First-principles data

With r2SCAN+U, we obtain for Pd3Ni2O8 (space group C2/m, #12) an effective mass of electrons of 1.40 m₀.
With r2SCAN shifted to the HSE06 gap, we obtain for Pb2V2O7 (space group P21/c) a RI at 589 nm (33° from the c axis) of 2.26, a n (E ∥ b, λ = 589 nm) of 2.28 and a refractive index n at 49° from [100] (λ = 589 nm) of 2.30.
Calculations on C20H12N6O2 (space group P21/c, #14) with r2SCAN+rVV10 shifted to the HSE06 gap yield a n (E ∥ b, λ = 589 nm) of 1.82, a RI at 589 nm (43° from the c axis) of 2.01 and a refractive index n at 30° from [100] (λ = 589 nm) of 2.37.
Calculations on Zn4Mg6Ba (space group P-6m2, #187) with DFT (r2SCAN) yield a shear modulus μ of 30.8 GPa, a modulus of elasticity in tension of 74.8 GPa, a negative ratio of transverse to axial strain of 0.21, a density of 3.77 g/cc, a K of 43.6 GPa and a Ranganathan–Ostoja-Starzewski anisotropy index of 0.08.